Calculated properties

DFT-HSE06 gives Nb on Hf's site next to Y on Hf's site in monoclinic HfO2 (P21/c) (charge +1, spin 1/2, about C1 symmetry, nucleus: Hf with 7 O at 2.03 to 2.29 Å, 2.14 Å from the atom with the most spin) (remark: the isotropic part lacks core polarization) an isotropic hyperfine coupling constant of ¹⁷⁷Hf of -17.9 MHz and a ¹⁷⁷Hf dipolar HFC A_dip (A∥ = A_iso + 2A_dip) of -0.80 MHz.